Calculated properties

Task: estimate the ωB97X-D3(BJ) result for gaseous RuH2(CO)2 (name: dicarbonyldihydridoruthenium).
Answer: ZPVE 0.877 eV, lowest harmonic frequency 78 cm-1 and maximum harmonic wavenumber ν̃_max 2255 cm-1